Simulation summary

Formula	Space group	System	Functional	Remark	Result
rhombohedral LiSr2O2Br	#166	-	PBEsol	doubtful	hole mass (harmonic mean over directions) 3.087 m_e
trigonal LaCaNaBr6	#143	-	HSE06	-	volume 28.4 Å³ per atom
AgNa2YCl6	R3	on the lattice of KNa2YCl6	r²SCAN	-	calculated band gap 4.15 eV
MoPd6Zn	P4/mmm	-	r²SCAN	without LO-TO splitting	highest zone-center phonon 223 cm⁻¹
tetragonal ordered HfTe0.25Se0.75	#107	-	rVV10	-	density of states within about 0.4 eV of the Fermi level 0.433 states/eV per atom; shear modulus (Hill average) 42.31 GPa; Young's modulus (Hill average) 100.5 GPa; highest zone-centre vibration of the computed cell 202.8 cm⁻¹; energy of mixing from HfTe and HfSe in the P4/nmm structure -0.800 meV/atom; Poisson's ratio (Hill average) 0.187
Sn3SiGe4	Cm	at 0.5 GPa	PBEsol	-	lowest optical phonon at the zone centre (negative if imaginary) 29.76 cm⁻¹
rhombohedral AuK5Sb2	#166	-	MACE-MPA-0+D3(BJ) (machine-learned potential)	-	bulk modulus 20 GPa
InAl2PAs2	Cm	-	PBEsol+D3(BJ)	-	calculated smallest direct gap 1.283 eV
tetragonal BiCa4Te2Cl	#139	-	AK13	-	hole mass (harmonic mean over directions) 0.825 m_e
RbInPH	P63mc	-	r2SCAN+D3(BJ)	-	mean electronic relative permittivity 5.866; long-wavelength refractive index (mean over directions) 2.422
trigonal Al3CuY2	#156	-	PBEsol	-	bulk modulus 79 GPa
orthorhombic InGaNAs	#31	-3% biaxial strain in the (001) plane, other dimensions held	r2SCAN+SOC	-	density of states within about 0.2 eV of the Fermi level 0.014 states/eV per atom; energy relative to the unstrained cell 24.66 meV/atom; mean in-plane stress, positive in tension -7.517 GPa